DFT results

DFT (PBEsol) gives the (10-10) surface of zirconium nickel gallium antimonide Zr2Ni4GaSb (space group P-3m1) (10.7 Å thick film) an E_surf of 2.39 J m⁻².
hybrid DFT (HSE06) predicts that a neutral Hf vacancy in Hf2TiTaN (space group P4/mmm) (40-atom cell) has a near-Fermi-level density of states (DOS, window half-width ≈ 0.4 eV) of 0.564 states/eV per atom.
HSE06+D3(BJ) gives the gallium aluminum selenide Ga7AlSe8 (space group P3m1) a theoretical max. energy gap near EF of 1.831 eV and a theoretical HOMO-LUMO gap of 1.831 eV.
r2SCAN+rVV10 predicts that intermetallic NbRh8(001) (space group I4/mmm) (5.7 Å thick film) has an E_surf of 3.11 J m⁻².
DFT (LDA) predicts that intermetallic Sc4Hf3Zr3Co4 (space group P-1) has a theoretical bandgap energy of 0.00 eV.
PBEsol+D3(BJ) gives zincblende aluminum monophosphide a shear modulus (VRH average) of 45.58 GPa, a Hill-averaged Young's modulus of 117.3 GPa, an elastic modulus C11 of 131.7 GPa, an elastic modulus C12 of 71.24 GPa, an elastic modulus C44 of 60.04 GPa and a Poisson's ratio from the Hill-averaged bulk and shear moduli of 0.286.
DFT (PBEsol) predicts that a neutral Co antisite on the Si site (Co(Si)) in scandium cobalt silicide Sc2CoSi2 (space group P4/mbm) (supercell of 30 atoms) has a near-Fermi-level density of states (DOS, window half-width ≈ 0.4 eV) of 0.779 states/eV per atom, a spin polarization near the Fermi level of -2.66 %, a total spin magnetic moment of the cell of 1.091 μ_B and a max. atomic spin moment ms of 0.553 μ_B.
rVV10 gives a neutral Ge vacancy (V(Ge)) (site 6 of 6) in Ge8S3Se5 (space group P1) (supercell of 32 atoms) (remark: doubtful) a total spin magnetic moment of the cell of 0.154 μ_B and a max. atomic spin moment ms of 0.024 μ_B.
HSE12s predicts that the scandium tin arsenide Sc2SnAs (space group R-3m) has a near-Fermi-level density of states (DOS, window half-width ≈ 0.4 eV) of 0.296 states/eV per atom.
hybrid DFT (HSE06) predicts that Li on the Ga site (Li(Ga)) (site 1 of 3) in scandium gallium germanide Sc4Ga3Ge (space group Pmm2) (1 out of 12) has a substitution energy of 2.10 eV.
PET-MAD-S 1.6 (machine-learned potential) gives the (11-20) surface of BaSiF6 (space group R-3m) (3.6 Å film) an E_surf of 0.37 J m⁻².
DFT (PBEsol) predicts that a neutral Ti vacancy (V(Ti)) in scandium titanium platinum nitride ScTi2PtN (space group I4/mcm) (30-atom supercell, referenced to the pure elements) has a formation energy of 3.75 eV.